First-principles data

r²SCAN predicts that Ru interstitial in a-CaMgSi<sub>2</sub>O<sub>6</sub> (q = -1, average of the lowest-energy sites of the cells) (remark: this method missed its lab check; a learned potential made the glass) has a shortest interatomic distance from Ru of 1.97 Å.